Within r2SCAN+rVV10, a free-standing (01-11) film of 6 cation layers cut from hexagonal (P-3m1) La2O3 (Miller indices referred to a 3.9 × 3.9 × 6.1 Å cell, 2×1 surface cell, 3 HCl adsorbed per 55 Å² cell on each surface) (remark: not checked against measurements; sensitive to the arrangement of H) is found to have an average bond length of 2-fold cation-coordinated H2O at the termination with the higher vacuum level of 2.7 Å and a mean QTAIM charge of H2O bonded to 2 cations at the surface with the higher vacuum energy level of -0.01 e.